First-principles data

1. Ga2Al2P3Cl3 (1 0 0) surface (space group No. 5), slab thickness = 20.5 Å: vdW-DF-C09 electron affinity 4.26 eV
2. 4H-Ge (space group P63/mmc), (0001) surface, 6.6 Å film, hydrogen-capped: HSE06 electron affinity 3.47 eV
3. GST124 (space group No. 160), two-dimensional (2D) nanosheet, layer count 2: HSE06 (remark: doubtful) electron affinity 5.33 eV
4. ordered Mg0.5Zn0.5Se (11-20) surface (space group No. 156), slab thickness = 8.2 Å: AM05 electron affinity 3.55 eV
5. PtZnO2 (space group P4/nmm), sheet, 3 layers: rev-vdW-DF2 electron affinity 5.22 eV
6. AlBN2, (11-20)-oriented film, ≈7-Å-thick layer: PBE+D3(BJ) electron affinity 2.51 eV
7. yttrium oxide (0001) surface (space group No. 167), slab thickness = 7.5 Å: WC electron affinity 0.83 eV [observed: Y2O3 (Ia-3): electron affinity 1.84 eV]
8. zirconium germanate (1 0 0) surface (space group No. 119), slab thickness = 7.7 Å: r²SCAN electron affinity 3.78 eV
9. LiAsSe2 (space group Cc), (010) surface, 8.1 Å film: PBE electron affinity 4.48 eV
10. tetragonal YOCl (space group P4/nmm), (100) surface, 9.8 Å film: PBE electron affinity 1.75 eV
11. BiSbTe3 (space group No. 10), two-dimensional (2D) nanosheet, layer count 3: HSE06 electron affinity 4.33 eV
12. ordered W0.5Mo0.5Te2 (space group No. 12), two-dimensional (2D) nanosheet, 1L: rev-vdW-DF2 electron affinity 3.94 eV